First-principles data

Within DFT (r2SCAN), barium hexafluoroplumbate in R-3m (on the lattice of BaSnF6) is found to have a mean distance to the closest neighbouring atom of 2.148 Å and an average nearest-neighbor distance at the 6-coordinate Pb site of 2.063 Å.
Sr2Ag6AlGa3 in P-6m2 was studied in vdW-DF3-opt1 (remark: doubtful), where its density of states within about 0.4 eV of the Fermi energy equals 0.437 states/eV per atom.
Within PET-MAD-S 1.6 (machine-learned potential), CaYS2 in P4/mmm is found to have an enthalpy of formation of -2.3 eV atom⁻¹.
NiPtAg2O4 in P2/m (-3% uniaxial strain along [010]) was studied in DFT (r2SCAN) (remark: without LO-TO splitting), where its highest-frequency Γ mode without LO–TO splitting equals 669 cm-1.
Within PET-OMat-S (machine-learned potential), NiAs-type titanium monosulfide (+3% shear strain between [11-20] and [1-100]) is found to have a lowest optical-branch frequency at the BZ center (negative for an imaginary mode) of 223.5 cm-1.
Within DFT (PBEsol), LaCoAs in I4_1md is found to have a lowest optical-branch frequency at the BZ center (negative for an imaginary mode) of 65.20 cm-1.
Within DFT (PBEsol), MnGaGe in P4/nmm (remark: without LO-TO splitting) is found to have a highest-frequency Γ mode without LO–TO splitting of 278 cm-1.
Within r²SCAN+rVV10, AlSiTe3 in C2/m (+1% biaxial strain in the (001) plane) is found to have an E_strain of 2.297 meV per atom and a direction-averaged in-plane stress σ_ip (positive for tension) of 1.226 GPa.
FrYSe2 in R-3m (-0.8% uniaxial strain along [11-20]) was studied in mBEEF, where its atomic volume equals 34 A^3/atom.
BeCdSeTe in I2_12_12_1 was studied in DFT (PBEsol), where its enthalpy of formation equals -0.5 eV atom⁻¹.
Within DFT (r2SCAN), TiPtHg in P4/nmm (+2.4% shear strain between [100] and [001]) is found to have a lowest optical-branch frequency at the BZ center (negative for an imaginary mode) of 39.71 cm-1.
Within MACE-MPA-0 (machine-learned potential), CaNi2AgZn2 in P-3m1 is found to have an enthalpy of formation of -0.1 eV atom⁻¹.
Within DD-r²SCANH, BaSrBi2S5 in Cm (+3.6% shear strain between [100] and [010]) is found to have a calculated minimum direct energy gap of 2.263 eV.
Li2PbCl4 in C2/m was studied in LAK (remark: doubtful: it includes the strain energy of another functional's geometry), where its enthalpy of formation equals -1.9 eV atom⁻¹.
Within PET-OMat-S (machine-learned potential), BaZrP2 in R-3m is found to have a bulk modulus B of 72 GPa.
Within r²SCAN-L, Nb2Tl in I4/mmm is found to have a density of states within about 0.2 eV of the Fermi energy of 0.781 states/eV per atom and a Fermi velocity averaged over the Fermi surface of 3.558 10⁵ m/s.